Calculated properties

compound; symmetry; method; electrons per atom (filled shells, La 5d); band centre from the Fermi level (filled shells, La 5d) [eV]; electrons per atom (filled shells, La 4f); band centre from the Fermi level (filled shells, La 4f) [eV]; electrons per atom (filled shells, Rh 4d); band centre from the Fermi level (filled shells, Rh 4d) [eV]
CaLaRh2As2; Imm2, orthorhombic; r2SCAN; 2.0; -2.59; 0.2; -1.73; 8.5; -2.33